First-principles data

C15H14FNO2 [C2] by r2SCAN+rVV10 shifted to the HSE06 gap => direct absorption onset at α = 1 μm⁻¹ 3.75 eV, computed optical absorption onset relative to Eg 0.21 eV, direct absorption onset at α = 10 μm⁻¹ 3.79 eV, optical absorption coefficient for vertical transitions at a wavelength of 589 nm 0.00 per μm, ideal solar cell efficiency η (thickness L = 0.5 μm, direct absorption) 0.4 %
orthorhombic BaCaTi2O6 [Amm2, No. 38] by r2SCAN shifted to the HSE06 gap => direct absorption onset at α = 1 μm⁻¹ 4.41 eV, computed optical absorption onset relative to Eg 0.75 eV, direct absorption onset at α = 10 μm⁻¹ 4.45 eV, optical absorption coefficient for vertical transitions at a wavelength of 589 nm 0.00 per μm, ideal solar cell efficiency η (thickness L = 0.5 μm, direct absorption) 0.0 %
triclinic C12H8O14Sr2 [P-1, No. 2] by r2SCAN+rVV10 shifted to the HSE06 gap => direct absorption onset at α = 1 μm⁻¹ 3.92 eV, computed optical absorption onset relative to Eg 0.03 eV, direct absorption onset at α = 10 μm⁻¹ 4.05 eV, optical absorption coefficient for vertical transitions at a wavelength of 589 nm 0.00 per μm, ideal solar cell efficiency η (thickness L = 0.5 μm, direct absorption) 0.1 %
tetragonal Y2Hf2O5Se2 [I4/mmm, No. 139] by r2SCAN shifted to the HSE06 gap => direct absorption onset at α = 1 μm⁻¹ 3.11 eV, computed optical absorption onset relative to Eg 0.03 eV, direct absorption onset at α = 10 μm⁻¹ 4.26 eV, optical absorption coefficient for vertical transitions at a wavelength of 589 nm 0.00 per μm, ideal solar cell efficiency η (thickness L = 0.5 μm, direct absorption) 2.8 %
hexagonal NaU3O8 [P-62m, No. 189] by r2SCAN+U shifted to the HSE06 gap => direct absorption onset at α = 1 μm⁻¹ 3.65 eV, computed optical absorption onset relative to Eg 0.41 eV, direct absorption onset at α = 10 μm⁻¹ 4.41 eV, optical absorption coefficient for vertical transitions at a wavelength of 589 nm 0.00 per μm, ideal solar cell efficiency η (thickness L = 0.5 μm, direct absorption) 0.7 %
hexagonal Pb5Ge3O11 (PGO) [P-6, No. 174] by r2SCAN shifted to the HSE06 gap => direct absorption onset at α = 1 μm⁻¹ 3.46 eV, computed optical absorption onset relative to Eg 0.07 eV, direct absorption onset at α = 10 μm⁻¹ 4.64 eV, optical absorption coefficient for vertical transitions at a wavelength of 589 nm 0.00 per μm, ideal solar cell efficiency η (thickness L = 0.5 μm, direct absorption) 1.0 %
monoclinic C6H4Br2S [P21/c, No. 14] by r2SCAN+rVV10 shifted to the HSE06 gap => direct absorption onset at α = 1 μm⁻¹ 3.48 eV, computed optical absorption onset relative to Eg 0.06 eV, direct absorption onset at α = 10 μm⁻¹ 3.67 eV, optical absorption coefficient for vertical transitions at a wavelength of 589 nm 0.00 per μm, ideal solar cell efficiency η (thickness L = 0.5 μm, direct absorption) 1.3 %
TbErI6 [C2] by r2SCAN+rVV10 shifted to the HSE06 gap (remark: 4f levels left out) => direct absorption onset at α = 1 μm⁻¹ 3.98 eV, computed optical absorption onset relative to Eg 0.43 eV, direct absorption onset at α = 10 μm⁻¹ 4.15 eV, optical absorption coefficient for vertical transitions at a wavelength of 589 nm 0.00 per μm, ideal solar cell efficiency η (thickness L = 0.5 μm, direct absorption) 0.1 %
orthorhombic YVO4 (yttrium vanadate) [Cmcm, No. 63] by r2SCAN shifted to the HSE06 gap => direct absorption onset at α = 1 μm⁻¹ 4.91 eV, computed optical absorption onset relative to Eg 0.03 eV, direct absorption onset at α = 10 μm⁻¹ 5.43 eV, optical absorption coefficient for vertical transitions at a wavelength of 589 nm 0.00 per μm, ideal solar cell efficiency η (thickness L = 0.5 μm, direct absorption) 0.0 %
rhombohedral Mn3SnO8 [R-3m, No. 166] by r2SCAN+U shifted to the HSE06 gap => direct absorption onset at α = 1 μm⁻¹ 3.72 eV, computed optical absorption onset relative to Eg 0.14 eV, direct absorption onset at α = 10 μm⁻¹ 4.12 eV, optical absorption coefficient for vertical transitions at a wavelength of 589 nm 0.00 per μm, ideal solar cell efficiency η (thickness L = 0.5 μm, direct absorption) 0.5 %
alpha-hydrogen iodate by r2SCAN+rVV10 shifted to the HSE06 gap => direct absorption onset at α = 1 μm⁻¹ 4.53 eV, computed optical absorption onset relative to Eg 0.07 eV, direct absorption onset at α = 10 μm⁻¹ 4.72 eV, optical absorption coefficient for vertical transitions at a wavelength of 589 nm 0.00 per μm, ideal solar cell efficiency η (thickness L = 0.5 μm, direct absorption) 0.0 %
rhombohedral CH6F6N3P [R-3m, No. 166] by r2SCAN+rVV10 shifted to the HSE06 gap => direct absorption onset at α = 1 μm⁻¹ 7.18 eV, computed optical absorption onset relative to Eg 0.10 eV, direct absorption onset at α = 10 μm⁻¹ 7.40 eV, optical absorption coefficient for vertical transitions at a wavelength of 589 nm 0.00 per μm, ideal solar cell efficiency η (thickness L = 0.5 μm, direct absorption) 0.0 %